{"compound": "Ta2C(110)", "space_group": "Pnnm", "system": "terminated by Ta over Ta and 2 C", "method": "r²SCAN", "surface energy [J/m²]": 3.20}
{"compound": "RbSb2(PO4)(SO4)2", "space_group": "P-1", "system": "(001) surface, ending in half a plane of O over S, 2 O, half a plane of O and Rb", "method": "r²SCAN", "surface energy [J/m²]": 0.32}
{"compound": "MgIn8(100)", "space_group": "I4/mmm", "system": "terminated by 3 In over MgIn2", "method": "r²SCAN", "surface energy [J/m²]": 0.42}
{"compound": "TiCoAs(100)", "space_group": "Pnma", "system": "terminated by Ti over Co", "method": "r²SCAN", "surface energy [J/m²]": 2.31}
{"compound": "Ba2B2O5(100)", "space_group": "P21/c", "system": "terminated by O over Ba and O", "method": "r²SCAN", "surface energy [J/m²]": 0.50}
{"compound": "YAgSn(10-10)", "space_group": "P63mc", "system": "terminated by half a layer of Y over AgSn", "method": "r²SCAN", "surface energy [J/m²]": 1.43}
{"compound": "BaSnS2(010)", "space_group": "P21/c", "system": "terminated by BaS over Sn", "method": "r2SCAN+rVV10", "surface energy [J/m²]": 0.36}
{"compound": "CrB-type LaGa(110)", "space_group": "Cmcm", "system": "terminated by La over Ga", "method": "r²SCAN", "surface energy [J/m²]": 1.15}